formula & functional & remark & result \\
\hline
4H-SiC, doped with 10^18 cm⁻³ Al, grown at 1525 °C with anion share 1 & our DFT code (r²SCAN) & - & log10 of the hole concentration in cm⁻³ 17.45; supersaturation Δμ -1.28 eV \\
Zn-doped GaAs (10^20 cm⁻³) grown at 900 °C with an anion share of 0.6 & VASP (PBEsol with hybrid band edges) & - & log10 of the hole concentration in cm⁻³ 19.98; log10 of the solid solubility limit in atoms/cm³ 20.26; supersaturation Δμ -0.0969 eV \\
crystal of silicon grown at 1200 °C with boron impurities at a density of 10^20 cm⁻³ & HSE (25% exact exchange in Si, 33% in Ge) defect energies with mass action & - & log10 of the hole concentration in cm⁻³ 20.00; log10 of the solid solubility limit in atoms/cm³ 19.68; supersaturation Δμ 0.175 eV \\
WS2 with a WSe2 content of 5% and niobium doping of 10^20.65 cm⁻³, for a growth temperature of 1100 °C and an anion share of 0.8 & HSE06 defect energies in mass action & - & log10 of the hole concentration in cm⁻³ 20.65; log10 of the solid solubility limit in atoms/cm³ 20.67; supersaturation Δμ -0.0155 eV \\
crystal of silicon grown at 550 °C with gallium impurities at a density of 10^20.3 cm⁻³ & VASP (PBEsol with hybrid band edges) & - & log10 of the hole concentration in cm⁻³ 20.19; base-10 logarithm of the compensating charge per cubic centimeter 19.19; supersaturation Δμ 0.653 eV \\
gallium-doped germanium with a dopant concentration of 10^20 cm⁻³, grown at 900 °C under a hydrogen partial pressure of 10^0 bar and subsequently annealed at 725 °C & VASP (PBEsol with hybrid band edges) & - & log10 of the hole concentration in cm⁻³ 20.00; acceptor ionization energy 0.00817 eV \\
Cd-doped GaSe (10^16.5 cm⁻³) grown at 900 °C with an anion share of 0 & our DFT code (r²SCAN) & an upper limit & log10 of the hole concentration in cm⁻³ 0.0000 \\
crystal of CuBr with lithium doping of 10^19.4 per cm³, thermally annealed at 200 °C following 212 °C growth at anion share 1 under hydrogen at 10^−3 bar & VASP (PBEsol with hybrid band edges) & hydrogen from H2 or its compound with the anion, whichever gives it the lower chemical potential & log10 of the hole concentration in cm⁻³ 15.60; base-10 logarithm of the compensating charge per cubic centimeter 19.36; supersaturation Δμ -0.248 eV \\
Na-doped SnSe (10^18.65 cm⁻³) grown at 540 °C with an anion share of 1 & our DFT code (r²SCAN) & - & log10 of the hole concentration in cm⁻³ 20.10; base-10 logarithm of the compensating charge per cubic centimeter 14.11; log10 of the solid solubility limit in atoms/cm³ 20.44; supersaturation Δμ -0.391 eV \\
Nb-doped WSe2 (10^20.7 cm⁻³) grown at 1100 °C with an anion share of 0.85 & VASP (PBEsol) & - & log10 of the hole concentration in cm⁻³ 20.70; log10 of the solid solubility limit in atoms/cm³ 21.11; supersaturation Δμ -0.286 eV \\
Mg-doped InP (10^18.4 cm⁻³) grown at 1000 °C with an anion share of 0.7 & VASP (PBEsol with hybrid band edges) & - & log10 of the hole concentration in cm⁻³ 18.14; acceptor ionization energy 0.0331 eV; base-10 logarithm of the compensating charge per cubic centimeter 17.72; log10 of the solid solubility limit in atoms/cm³ 19.05; supersaturation Δμ -0.164 eV \\
Nb-doped MoS2 (10^19 cm⁻³) grown at 475 °C with an anion share of 0.1 & HSE06 defect energies with mass action & - & log10 of the hole concentration in cm⁻³ 17.91; supersaturation Δμ -0.0599 eV \\
GaAs incorporating 35% GaP and 10^18.8 magnesium atoms per cm³, grown at 1000 °C with anion share 0.75 under a hydrogen pressure of 10^−1 bar and subsequently heat-treated at 475 °C & VASP (PBEsol with hybrid band edges) & - & log10 of the hole concentration in cm⁻³ 18.76; acceptor ionization energy 0.0269 eV; supersaturation Δμ -0.102 eV \\
Zn-doped GaAs (10^18.24 cm⁻³) grown at 420 °C with an anion share of 0.53 & our DFT code (r²SCAN) & - & log10 of the hole concentration in cm⁻³ 18.22; supersaturation Δμ -0.552 eV \\
(Ga, Sn)-codoped Ge (N_Ga = 10^20.44 cm⁻³, N_Sn = 10^20.7 cm⁻³, T_growth = 900 °C) & our DFT code (r²SCAN) & - & log10 of the hole concentration in cm⁻³ 20.44; acceptor ionization energy 0.00847 eV \\
Be-doped GaAs (10^20.5 cm⁻³) grown at 900 °C with an anion share of 0.7 & HSE (33% exact exchange) defect energies in mass action & - & log10 of the hole concentration in cm⁻³ 20.38; supersaturation Δμ 0.270 eV \\
P-doped ZnTe (10^19.25 cm⁻³) grown at 1000 °C with an anion share of 0.5 & our DFT code (r²SCAN) & - & log10 of the hole concentration in cm⁻³ 19.26; acceptor ionization energy 0.0447 eV; base-10 logarithm of the compensating charge per cubic centimeter 12.78; supersaturation Δμ -0.487 eV \\
GaAs with 30% GaP, doped with 10^16.6 cm⁻³ Be, grown at 720 °C with anion share 0.9 & VASP (PBEsol) & - & log10 of the hole concentration in cm⁻³ 16.58; base-10 logarithm of the compensating charge per cubic centimeter 15.09; log10 of the solid solubility limit in atoms/cm³ 20.27; supersaturation Δμ -1.03 eV \\
Cd-doped GaSb (10^19.83 cm⁻³) grown at 700 °C with an anion share of 0.45 & VASP (PBEsol with hybrid band edges) & - & log10 of the hole concentration in cm⁻³ 19.83; base-10 logarithm of the compensating charge per cubic centimeter 16.75; supersaturation Δμ 0.0147 eV \\
GaSb grown at 700 °C and anion share 0.05 with Mg and O doping concentrations of 10^16.5 and 10^15 cm⁻³ & VASP (PBEsol) & - & log10 of the hole concentration in cm⁻³ 19.73; base-10 logarithm of the compensating charge per cubic centimeter 15.83; supersaturation Δμ 0.804 eV \\
Nb-doped WS2 (10^20.55 cm⁻³) grown at 1100 °C with an anion share of 0.88 & our DFT code (r²SCAN) & - & log10 of the hole concentration in cm⁻³ 20.55; supersaturation Δμ -0.248 eV \\
Nb-doped MoSe2 (10^20.7 cm⁻³) grown at 800 °C with an anion share of 0.7 & VASP (PBEsol with hybrid band edges) & - & log10 of the hole concentration in cm⁻³ 20.70; log10 of the solid solubility limit in atoms/cm³ 20.47; supersaturation Δμ 0.138 eV \\
BAs with a BP content of 25% and silicon doping of 10^19 cm⁻³, for a growth temperature of 880 °C and an anion share of 0.2 & VASP (PBEsol with hybrid band edges) & - & log10 of the hole concentration in cm⁻³ 18.97; acceptor ionization energy 0.0552 eV; supersaturation Δμ 0.134 eV \\
SnS, doped with 10^19 cm⁻³ Na, grown at 400 °C with anion share 1 & VASP (PBEsol) & - & log10 of the hole concentration in cm⁻³ 19.44; supersaturation Δμ -0.346 eV \\
GaP with C doping at a level of 10^18.25 cm⁻³ (growth conditions: 850 °C, anion share 0.7) & VASP (PBEsol) & - & log10 of the hole concentration in cm⁻³ 18.15; acceptor ionization energy 0.0392 eV; base-10 logarithm of the compensating charge per cubic centimeter 14.01; supersaturation Δμ 1.13 eV \\
Zn-doped GaSb (10^19.95 cm⁻³) grown at 700 °C with an anion share of 1 & HSE (33% exact exchange) defect energies in mass action & - & log10 of the hole concentration in cm⁻³ 19.94; log10 of the solid solubility limit in atoms/cm³ 20.75; supersaturation Δμ -0.373 eV \\
10^19 cm⁻³ Zn-doped Si–23 at.% Ge grown at a temperature of 700 °C & our DFT code (r²SCAN) & - & log10 of the hole concentration in cm⁻³ 18.51; base-10 logarithm of the compensating charge per cubic centimeter 13.94; supersaturation Δμ 0.687 eV \\
CuI with a CuBr content of 10% and sulfur doping of 10^15 cm⁻³, for a growth temperature of 200 °C and an anion share of 0.68 & VASP (PBEsol with hybrid band edges) & - & log10 of the hole concentration in cm⁻³ 18.38; acceptor ionization energy 0.354 eV; base-10 logarithm of the compensating charge per cubic centimeter 16.75; log10 of the solid solubility limit in atoms/cm³ 16.55; supersaturation Δμ -0.0733 eV \\
GaP with a GaAs content of 35% and zinc doping of 10^16 cm⁻³, for a growth temperature of 1000 °C and an anion share of 0.45 & our DFT code (r²SCAN) & - & log10 of the hole concentration in cm⁻³ 16.00; acceptor ionization energy 0.0358 eV; supersaturation Δμ -1.72 eV \\
crystal of ZnTe with phosphorus doping of 10^17.25 per cm³, thermally annealed at 400 °C following 930 °C growth at anion share 0.6 under hydrogen at 10^0 bar & VASP (PBEsol with hybrid band edges) & - & log10 of the hole concentration in cm⁻³ 17.43; acceptor ionization energy 0.0447 eV; base-10 logarithm of the compensating charge per cubic centimeter 13.73; supersaturation Δμ -0.713 eV \\
Zn-doped CuGaSe2 (10^20.7 cm⁻³) grown at 650 °C with an anion share of 1 and a Cu share of 0.75 & VASP (PBEsol with hybrid band edges) & - & log10 of the hole concentration in cm⁻³ 17.58; acceptor ionization energy 0.0408 eV; base-10 logarithm of the compensating charge per cubic centimeter 20.39; supersaturation Δμ -0.215 eV \\
GaSb with 40% AlSb, doped with 10^18.6 cm⁻³ Mg, grown at 450 °C with anion share 0.5 and 10^−3 bar of hydrogen, annealed at 350 °C & VASP (PBEsol with hybrid band edges) & - & log10 of the hole concentration in cm⁻³ 18.60; acceptor ionization energy 0.0178 eV; base-10 logarithm of the compensating charge per cubic centimeter 16.08; supersaturation Δμ 0.0752 eV \\